formula, symmetry, method, bulk elastic modulus [GPa]
Al8Pt3Hg, "Pm-3m, No. 221", DFT (PBEsol), 120
BaLaCd2Zn2, P-3m1, PET-OMAD-S (machine-learned potential), 38